First-principles data

diffusion of the Sc vacancy along the coincidence interface of Al3Sc(111) with Ti-terminated TiN(111), 1:4 surface unit cells, twist angle 0°, in-plane strain in TiN of -3.4% and -3.4%; DFT (PBEsol) (remark: the same calculation in r2SCAN missed its lab check; an idealized interface); segregation energy referenced to the identical defect in bulk Al3Sc (negative values favor segregation) 0.07 eV
diffusion of the Sc vacancy along the coincidence interface of Al3Sc(111) with Si-terminated 3C-SiC(111), 4:13 surface unit cells, twist angle 13.9°, in-plane strain in SiC of 4.1% and 4.1%; RPBE (remark: the same calculation in r2SCAN missed its lab check; an idealized interface); segregation energy referenced to the identical defect in bulk Al3Sc (negative values favor segregation) -0.39 eV
diffusion of the pair of substitutional S and a vacancy on Al sites along the Σ5 (310)[001] symmetric tilt grain boundary in L12 Al3Sc; DFT (r2SCAN) (remark: not checked against measurements); segregation energy referenced to the identical defect in bulk Al3Sc (negative values favor segregation) -2.52 eV
diffusion of the Al self-interstitial along the coincidence interface of Al3Sc(111) with N-terminated WC-type TaN(0001), 1:4 surface unit cells, twist angle 0°, in-plane strain in TaN of -1.6% and -1.6%; RPBE (remark: the same calculation in r2SCAN missed its lab check; an idealized interface); segregation energy referenced to the identical defect in bulk Al3Sc (negative values favor segregation) -0.57 eV